First-principles data

Compound & Symmetry & System & Functional & Remark & Result \\
\hline
(V_O + S) near the interface of β-Ga2O3(-201) with overlying amorphous Al2O3 & - & interface 1, 1.1 Å deep in β-Ga2O3 & HSE06 hybrid DFT & one site in one model & net spin magnetic moment in charge state +2 0.00 μ_B; nearest-neighbor distance of the S atom, to O, charge state +2 1.660 angstrom; partial charge of the sulfur atom from intrinsic atomic orbitals, charge state +2 0.49 e \\
ordered Hf0.5Zr0.5O2 & Pc & H_{i}–Y_{Zr} center, spin-polarized, total moment 1 μB at charge state +1 and 0 μB at charge state 0, not the lowest-energy structure but a metastable one at charge state 0 & HSE06 hybrid DFT & the same atoms are lower as another defect; the host also self-traps holes; from an extrapolated curve; such barriers missed their lab check, and real ones can be far lower & height of the crossing point above the initial-state minimum in the configuration coordinate diagram, hole capture at q = 0 0.08 eV; activation barrier for capture of a hole at charge 0, Marcus model 0.10 eV \\
elementary step AlH(CH3)* → Al(CH3)* + H* on D0₂₃-type ZrAl3(110) with Al termination & - & - & rev-vdW-DF2 & this method missed its lab check & forward activation barrier from the adsorbed reactant 0.24 eV \\
Ga vacancy-H complex in the near-interface region of Al2O3 on (0001) GaN & - & 3.4 Å into the GaN from its (0001) gallium-face interface with Al2O3 (interface 1) & HISS & one site in one model; the defect moves or rebonds away from this site; includes a wider rearrangement of the stack; not checked against measurements & passivation reaction energy Er (products minus reactants) using H2 molecules as the reference, with the Fermi level halfway between the GaN band edges -2.16 eV \\